Computed values

[rVV10] HfTaSe2Te2 [P2/m], sheet, 1 layer: heat of formation = -0.6 eV per atom
[GGA-PBEsol] hexagonal BaPt2In(10-10) slab [P6_3/mmc], 4.0 Å thick film: E_surf = 1.1 J/m2
[HSE] monoclinic Zr2Ti3RuN6(0 1 0) slab [C2/m], 13.8 Å thick film (remark: doubtful: it includes the strain energy of another functional's geometry): E_surf = 2.6 J/m2
[HSE06+D3] monoclinic BSF [P2_1/m], V_B[0], supercell size: 24 atoms (remark: doubtful: a hybrid seldom loses a moment, so this one has probably kept a false state from its start): computed widest band gap in the vicinity of the Fermi level = 3.005 eV, computed energy of the lowest unoccupied state relative to the highest occupied state = 0.000 eV, net μ_spin per cell = 0.000 μB, largest single-site spin moment (m_max) = 0.000 μB